Crystal, Space group, System, Functional, Remark, "Lowest principal value of the elastic dipole difference, saddle point minus orientation-averaged ground state (positive = expansive) [eV]", "Middle eigenvalue of ΔP = P_saddle − ⟨P_ground state⟩, with ⟨ ⟩ the average over orientations (positive for lattice expansion) [eV]", "Maximum eigenvalue of the elastic dipole difference P_saddle − ⟨Pgs⟩, with ⟨ ⟩ the average over orientations (positive = expansive) [eV]"
beta-silicon nitride, -, "interstitial O diffusion, path: the lowest for long-range travel along one line, charge 0", HSE06, not checked against measurements, -3.4, 4.3, 8.1
InGaZnO4 (IGZO), P2/m, "interstitial Ca diffusion, with its cations ordered, path: the lowest for long-range travel along one line, charge +2", r2SCAN, a rival form or path lies close; not checked against measurements, -1.6, 1.1, 1.3
Pt (platinum), -, "interstitial F diffusion, path: the lowest for long-range travel", RPBE, the same calculation in PBEsol missed its lab check, -3.8, 0.6, 7.6
C54 titanium disilicide, -, "interstitial H diffusion, path: the lowest for long-range travel along one line", RPBE, a rival form or path lies close; not checked against measurements, -1.0, -0.8, 3.9
GaN (gallium nitride), -, "vacancy-assisted diffusion of substitutional B on Ga sites, path: the lowest for long-range travel, charge -3", HSE06, a rival form or path lies close; not checked against measurements, 3.1, 7.2, 15.5
α-alumina, -, "interstitial Ag diffusion, path: the lowest for long-range travel, charge +2", r2SCAN, a rival form or path lies close; the supercell may bias an open shell's anisotropy; not checked against measurements, -1.1, 4.1, 19.7
o-hafnium oxide, Pca2_1, "interstitial Ni diffusion, path: the lowest for long-range travel along one line, charge 0", HSE06, not checked against measurements, -0.3, 3.9, 16.4
β-gallium oxide, -, "interstitial Cl diffusion, path: the lowest for long-range travel along one line, charge -1", r2SCAN, a rival form or path lies close; not checked against measurements, -4.1, -1.6, 6.8
Ru (ruthenium), -, "vacancy-assisted diffusion of substitutional Cr on Ru sites, path: the lowest for long-range travel", RPBE, a rival form or path lies close; the same calculation in PBEsol missed its lab check, 0.9, 1.4, 10.6
Al (aluminum), -, "vacancy-assisted diffusion of substitutional Cu on Al sites, path: the lowest for long-range travel", r2SCAN, a rival form or path lies close; the same calculation in PBEsol missed its lab check, -0.2, 3.2, 4.8
α-titanium, P6_3/mmc, "vacancy-assisted diffusion of substitutional Mg on Ti sites, path: the lowest for long-range travel within one plane", RPBE, a rival form or path lies close; the same calculation in PBEsol missed its lab check, -6.2, -0.5, 3.9
fcc Ir, Fm-3m, "Nb migration by the vacancy mechanism, path: the lowest for long-range travel, on Ir's site, paired with a vacancy of Ir", r2SCAN, a rival form or path lies close; the same calculation in PBEsol missed its lab check, -4.1, 7.4, 21.3
cubic boron nitride, -, "interstitial O diffusion, path: the lowest for long-range travel, charge 0", HSE06, not checked against measurements, -18.0, 8.7, 18.6
GaAs (gallium arsenide), -, "interstitial F diffusion, path: the lowest for long-range travel, charge -1", PBEsol, the same calculation in r2SCAN missed its lab check, -4.6, 2.9, 2.9
ordered Hf0.5Zr0.5O2, Pc, "interstitial Fe diffusion, an ordered alloy, path: the lowest for long-range travel along one line, charge 0", r2SCAN, a rival form or path lies close; the supercell may bias an open shell's anisotropy; not checked against measurements, -5.4, -0.2, 13.6
TiN (titanium nitride), -, "vacancy-assisted diffusion of substitutional Pt on Ti sites, path: the lowest for long-range travel", PBEsol, not checked against measurements, 2.7, 3.5, 27.5